DFT results

[RPBE ΔSCF on r²SCAN+rVV10 geometries] bare RuAl(110), C atom (bonded to 2 H and 2 C; one of 2 alike) of intact adsorbed BuSH, coverage 1.00 per nm² (remark: its lab check passed, but had no case like this; at best metastable, as a reacted form is lower; the hole is probably overscreened in this small cell; a charge-transfer final state, so the main line may lie higher): C 1s core-level binding energy (CLBE, Fermi-level reference, aligned to one measured peak) = 285.46 eV
[HSE06 ΔSCF on r²SCAN+rVV10 geometries] clean Si(100)-p(2×2) with buckled dimers, C atom (bonded to 2 H, N and C) of intact adsorbed HNEtMe, θ = 0.85 nm⁻²: C 1s core-level binding energy (CLBE, from the surface's pre-adsorption vacuum level, aligned to one measured peak) = 291.51 eV